Computed values

formula; case; functional; remark; result
uncovered Si(100)-p(2×2) with buckled surface dimers; reaction Hf(NEtMe)4 → Hf(NEtMe)3* + NEtMe* (dissociative adsorption), 1.18 nm² surface cell; r²SCAN+rVV10; "crowded by its periodic images; the saddle may be that of another motion"; "zero-point energy correction to the activation energy from the adsorbed state -0.04 eV; zero-point energy correction to the transition-state energy relative to the separated reactants 0.02 eV"
amorphous SiO2 with 4.1 OH per nm²; etch step (*O)3SiF + FNO(g) → (*O)2SiF2 + *ONO (FNO breaking the Si-O back bond), at the Si that starts bonded to F at 1.58, O at 1.60, O at 1.61 and O at 1.63 Å, whose 1.60 Å bond breaks, 1.45 nm² cell; r²SCAN+rVV10; "one patch of a glass that a learned potential made; one site of one small amorphous model; the reference surface relaxed to a lower form; the surface is metastable, as it has a lower form"; "ZPE correction to the activation energy from the adsorbed state 0.01 eV; ZPE correction to the transition-state energy relative to the separated reactants 0.03 eV; ΔE_ZPE of adsorption into the pre-reaction state 0.02 eV; zero-point energy correction to the reaction energy relative to the separated reactants 0.03 eV"